First-principles data

formula  system  theory  remark  distance of the departing nitrogen atom from the attacked silicon atom [angstrom]  r(Si_attacked–H_mol) for the molecule's attacking atom [angstrom]  distance between the molecule's attacking and transferred hydrogen atoms [angstrom]  r(leaving N···transferred H) [angstrom]
Si<sub>4</sub>O<sub>5</sub>N<sub>2</sub> (amorphous)  reaction Si-N + H2 → Si-H + H-N of one molecule with one Si-N bond, at one 1.8 Å bond picked for a low transition state, with the attacked Si bonded to 3 N and 1 O, and the leaving N to 3 Si at angles of 88° and 129° to the bond, in the product  r²SCAN+rVV10  a learned potential made the glass  3.00  1.47  2.91  1.02